Simulation summary

* polar orthorhombic hafnium oxide (space group Pca2$_{1}$), Ti substituting for Hf adjacent to Y substituting for Hf, charge 0, spin 1/2, about C1 symmetry, nucleus: O with 2 Hf at 2.13 to 2.25 Å, 1 Ti at 2.15 Å and 1 O at 2.25 Å, with the most spin: DD-PBE0 on HSE06 geometries (remark: a lower, rearranged state exists; the electron may be partly the host's own) isotropic ¹⁷O hyperfine coupling a -57.5 MHz, axial ¹⁷O hyperfine coupling b (A∥ = a + 2b) -92.6 MHz, quadrupole coupling eQVzz/h of ¹⁷O -8.93 MHz, net spin on the atom (in its Voronoi cell) 0.589 electrons
* monoclinic ZrO2 (space group P21/c), Nb on Zr's site next to Y on Zr's site, charge +1, spin 1/2, about C1 symmetry, nucleus: O with 3 Zr at 2.03 to 2.17 Å, 2.77 Å from the atom with the most spin: PBEsol on HSE06 geometries isotropic ¹⁷O hyperfine coupling a -5.93 MHz, axial ¹⁷O hyperfine coupling b (A∥ = a + 2b) -12.8 MHz, quadrupole coupling eQVzz/h of ¹⁷O -1.38 MHz, net spin on the atom (in its Voronoi cell) 0.083 electrons